DFT results

Compound, System, Method, Remark, Reaction energy (each species adsorbed separately) [eV]
reaction Ru(chd)(CO)3* + O* → Ru(chd)(CO)2* + CO2* on Ru(0001), "chd: 1,3-cyclohexadiene", optB88-vdW//rev-vdW-DF2, this method puts whole depositions too far uphill, 0.82